Computed values

Task: estimate the r2SCAN result for an O atom (bonded to 3 In and 1 Zn at 1.92 to 2.64 Å) in amorphous In-Zn oxide (In:Zn = 2:1) (defect-free, quenched sample 3) (remark: such values missed their lab check; a learned potential made the glass).
Answer: ¹⁷O NMR quadrupolar coupling parameter C_Q 2.52 MHz and electric field gradient asymmetry parameter 0.32

Q: What does HSE06 give for the H(i)–Ti(Hf) center in HfO2 [No. 29] (charge -3, spin 1, about C1 symmetry, nucleus: H with 2 Hf at 1.96 to 1.97 Å and 2 O at 2.15 to 2.17 Å, part of the defect, 2.62 Å from the atom with the most spin) (remark: the electron may be partly the host's own)?
A: The ¹H Fermi contact coupling is -1.23 MHz, the ¹H dipolar hyperfine coupling T (A∥ = a_iso + 2T) is 4.30 MHz, the net spin within the atom's Voronoi cell is 0.021 electrons and the s contribution to the site's PAW-sphere spin magnetisation is -0.001 electrons.

Task: estimate the r2SCAN with HSE06 band edges result for vanadium incorporated on the Al sublattice in α-AlF3 [No. 167] (at the chemical-potential limit giving the lowest formation energy, Δμ(V) = -1.14 eV, Δμ(Al) = -3.44 eV (elemental references)) (remark: an unsure finite-size correction; not checked against measurements).
Answer: ΔEf(q = +2) with the Fermi energy at the VBM -5.21 eV

Q: What does LAK on r2SCAN geometries give for an In atom (with a share of the trapped electrons; neighbours O at 2.11, 2.12, 2.17 and 2.20 Å; nearest metal Zn at 2.60 Å; 2.17 Å from the defect) at an O vacancy with one H 3.7 Å away (charge -1; as H on metal; the missing O was bonded to 1 In, 1 Ga and 2 Zn; the metals nearest to the vacant site are Zn at 1.6 Å, In at 2.0 Å, In at 2.2 Å, Zn at 2.3 Å and Ga at 3.0 Å) in amorphous In-Ga-Zn oxide (In:Ga:Zn = 4:2:3) (remark: such values missed their lab check, which had only other elements; a learned potential made the glass; it may ionize in a larger cell; metals trap two of the electrons, and in HSE06 such forms are almost never as stable as charge +1)?
A: The ¹¹⁵In NQCC (C_Q) is -188 MHz and the electric field gradient asymmetry parameter is 0.28.

Task: estimate the rev-vdW-DF2 result for dissociation of the IrO(1,3-cyclohexadiene) adsorbate into Ir(1,3-cyclohexadiene)* and O* on Ir(100) (chd: 1,3-cyclohexadiene).
Answer: length of the breaking Ir-O bond in the transition state 2.30 Å, ν_imag of the transition state (magnitude, slab frozen) 247 cm⁻¹, net Bader charge of the adsorbate at the transition state -0.60 e and ZPE(TS) − ZPE(reactant state) -0.02 eV

Task: estimate the r2SCAN+rVV10//rev-vdW-DF2 result for NO on the (110) surface of molybdenum precovered with 10.7 CO species per nm² (slab cell with a surface area of 1.12 nm²) (remark: the same calculation in rev-vdW-DF2 missed its lab check on clean surfaces).
Answer: adsorption energy E_ads (negative = bound) -2.86 eV and weakening of adsorption relative to the clean surface (positive if weaker) 1.11 eV

Q: What does transition-state theory on r2SCAN+rVV10 give for one H2 molecule in glassy Y2O3 (at one cell's bottleneck, in a ring of 3 Y and 3 O atoms, centred 1.81 Å from the nearest atom of the undisturbed glass, closest contact H to Y 2.10 Å) (remark: not checked against measurements; a learned potential made the glass; for the intact gas, which may also react with the glass; uncertain by an order of magnitude or more; a real film may be far more permeable)?
A: The log₁₀ gas permeability in mol·m/(m²·s·Pa), that cell, dilute limit, 25 °C is -42.7, the log₁₀ gas permeability in mol·m/(m²·s·Pa), that cell, dilute limit, 200 °C is -32.1 and the log₁₀ gas permeability in mol·m/(m²·s·Pa), that cell, dilute limit, 400 °C is -26.7.

Task: estimate the r2SCAN+rVV10//rev-vdW-DF2 result for SiHI2 adsorbed on CsCl-type RuSi(110), Ru/Si termination, O precoverage 12.3 nm⁻² (slab cell with a surface area of 0.97 nm²) (remark: the same calculation in rev-vdW-DF2 missed its lab check on clean surfaces; the surface itself rearranges; the layer rearranges into a lower form than its reference; the search may have missed a lower arrangement of the layer; may include a further rebuilding of the surface).
Answer: E_f [HI(g)/SiH4(g)/H2(g) reference] -1.91 eV and weakening of adsorption relative to the clean surface (positive if weaker) 1.73 eV

Q: What does r2SCAN (VASP) give for interstitial Na at the quadruple Shockley stacking fault (4,4) on (0001) in SiC [P63mc] (4H polytype, Zhdanov numbers counted towards the Si face, charge +1) (remark: not checked against measurements; uncertain by about 0.01 eV from the potential step across the fault)?
A: The fault segregation energy, minimum-energy site near the middle of the polar fault, negative for attraction, relative to the guest's lower-energy side is 0.125 eV.

Task: estimate the RPBE on r2SCAN+rVV10 geometries result for a shorted FeCAP made of (001)-oriented Pca21 ZrO2 and W(110) electrodes (film thickness 10 cation planes, BCC W electrodes strained to the film, sharp interfaces, single domain, cubic fluorite reference for P) (remark: the same calculation in HSE06 missed its lab check).
Answer: electron Schottky barrier height with polarization pointing away from the interface 1.41 eV, Schottky barrier for electrons ΦBn (P toward the contact) 1.69 eV, p-type Schottky barrier with polarisation pointing away from the interface 2.53 eV and hole Schottky barrier height with polarization pointing toward the interface 2.25 eV

Task: estimate the rev-vdW-DF2//r2SCAN+rVV10 result for the removal of one surface atom as GeCl(g) on Ge(100)-(2×1), with one Cl on each dimer atom, after adsorbing 3.1 O per nm² (1.28 nm² cell) (remark: not checked against measurements; a rebuilt layer, which a real surface needn't reach; an upper bound).
Answer: removal energy at the easiest site found, with any ligands taken from the surface 3.55 eV

Task: estimate the HISS result for a vacant oxygen site near the boundary between (11-20)-oriented ZnO and its amorphous Al2O3 overlayer (at a depth of 2.1 Å in amorphous Al2O3 from interface 1, 3-fold coordinated by Al) (remark: one site in one model; one charge is only metastable; a charge may be bound only by the small cell; the same calculation in HSE06 missed its lab check).
Answer: defect transition level (+1/0) above EV of ZnO 3.96 eV

Task: estimate the HSE06 on r2SCAN geometries result for a Zn atom (bonded to 4 O; 3.30 Å from the defect) at interstitial H (charge +1; as a hydroxyl; nearest metals Ga at 2.3 Å, Ga at 2.6 Å, In at 2.7 Å, Ga at 2.8 Å and In at 3.0 Å) in non-crystalline In–Ga–Zn oxide with [In]:[Ga]:[Zn] = 1:2:1 (remark: such values missed their lab check; a learned potential made the glass).
Answer: nuclear quadrupole coupling constant C_Q of ⁶⁷Zn -12.4 MHz

Task: estimate the r2SCAN result for an H interstitial near where pseudomorphic In0.5Ga0.5P meets the (001) face of GaAs (0.4 Å into GaAs off interface 1, relaxed to 1 P bond(s) at charge +1 and to 1 Ga bond(s) at charge -1) (remark: one site in one model; shallow levels aren't counted; its depth differs with its charge).
Answer: thermodynamically stable charge state for EF at the GaAs valence band maximum 1 e and q(EF = E_CBM), GaAs -1 e

Q: What does PW6B95-D3(BJ)//ωB97X-D3(BJ) give for the gas-phase ligand exchange ReF6 + TiCl4 → ReClF5 + TiCl3F (remark: not checked against measurements; strong spin-orbit coupling is left out)?
A: The transition-state enthalpy (298 K, doublet, step 1 of 2) relative to infinitely separated reactants is 50.9 kJ/mol.

Q: What does r2SCAN on r2SCAN+rVV10 geometries give for an F atom (in F5Mo; bonded to Mo; one of 2 alike) of reacted MoF6 (split into F5MoO (with O from the slab, on In) and F (on In)) on bare (111) surface of cubic bixbyite In2O3 (adsorbate coverage of 0.56 per nm²) (remark: other products may be lower; less sure, as electrons probably drifted into a level that the hole pulls down)?
A: The F Bader charge (core-hole state, incl. hole charge) is 0.06 e and the number of electrons gained by the adsorbate on core-hole formation from Bader analysis, which overestimates the charge transfer is 0.44.

Q: What does r2SCAN give for the v(O)–F(O) center in corundum (Al2O3) (spin-polarized, total moment 1 μB at charge state 0 and 0 μB at charge state -1) (remark: such values missed their lab check)?
A: The lattice relaxation energy in charge state 0, starting from the relaxed structure of charge state -1 is 1.32 eV, the Huang–Rhys factor S for relaxation in charge state 0 from the geometry of charge state -1 is 20, the effective phonon energy ħΩ in charge state 0, along the 0/-1 configuration coordinate is 58 meV, the lattice relaxation energy in charge state -1, starting from the relaxed structure of charge state 0 is 1.28 eV, the Huang–Rhys factor S for relaxation in charge state -1 from the geometry of charge state 0 is 19 and the effective phonon energy ħΩ in charge state -1, along the 0/-1 configuration coordinate is 59 meV.

Q: What does r2SCAN+rVV10 give for the ligand transfer O* + SF4 → O-SF3* + F*, which hands F to a top Ni atom (originally bonded to 5 O) on clean NiO(100) surface (1.38 nm² slab cell)?
A: The ΔZPE of activation from the adsorbed state is 0.00 eV, the ZPVE correction to the saddle-point energy relative to isolated reactants is 0.01 eV, the zero-point energy correction to the pre-reaction adsorption energy is 0.01 eV and the ZPVE correction to ΔE_rxn (product relative to separated reactants) is 0.02 eV.

Q: What does LAK on r2SCAN geometries give for a Zn atom (bonded to 4 O; 3.00 Å from the defect) at an O vacancy holding two H (charge 0; as two H on metals; the missing O was bonded to 3 In and 1 Zn; nearest metals In at 1.7 Å, Zn at 2.3 Å, In at 2.4 Å, In at 2.7 Å and In at 3.6 Å) in amorphous In-Zn mixed oxide with a molar In-to-Zn ratio of 1:3 (remark: such values missed their lab check; a learned potential made the glass)?
A: The nuclear quadrupole coupling constant C_Q of ⁶⁷Zn is 21.4 MHz.

Q: What does LAK on r2SCAN geometries give for an O atom (bonded to 1 In and 2 Ga; 3.70 Å from the defect) at interstitial H (charge -1; as a hydroxyl; nearest metals Ga at 2.3 Å, Ga at 2.4 Å, In at 2.7 Å, In at 2.8 Å and In at 3.0 Å) in amorphous In-Ga-Zn oxide (In:Ga:Zn = 2:3:1) (remark: such values missed their lab check; a learned potential made the glass; metals trap two of the electrons, and in HSE06 such forms are almost never as stable as charge +1; includes a lasting rearrangement of the glass)?
A: The ¹⁷O NMR quadrupolar coupling parameter C_Q is 3.95 MHz.

Q: What does r2SCAN + SOC give for CaAu2 [Imma] (remark: not checked against measurements)?
A: The e-ph coupling constant is 0.315, the electron–phonon transport coupling parameter λtr for current along a is 0.302, the λtr along the b axis is 0.323, the c-axis transport electron–phonon coupling constant is 0.304 and the ω_log is 6.74 meV.

Q: What does r2SCAN+rVV10 give for Zr adatom on freestanding 1H-MoS2 (monolayer) with one Mo atom substituted by Re (at its adsorption site) (remark: this method missed its lab check)?
A: The perpendicular distance from the mid-plane of the sheet is 2.48 Å.

Task: estimate the PBE0-D3(BJ) on r2SCAN+rVV10 geometries result for the reaction In-O + NH3 → In-NH2 + H-O of one molecule with one In-O bond in amorphous InGaZnO4 (at one 2.27 Å bond picked for a low product, with the attacked In bonded to 5 O, and the leaving O to 1 Ga, 2 Zn and 1 In at angles of 90°, 95° and 118° to the bond) (remark: not checked against measurements; a learned potential made the glass; other bonds change too; the search is unsure in glasses with a metal; includes a lasting rearrangement of the glass).
Answer: E(pre-reaction complex) − E(empty glass) − E(free molecule) -0.20 eV

Q: What does PBEsol give for a 5-atom Re cluster on monolayer WS2 (unreacted with the surface) (remark: the same calculation in r2SCAN+rVV10 missed its lab check)?
A: The energy difference between heaped or upright and flat-lying structures (former minus latter) is -2.67 eV.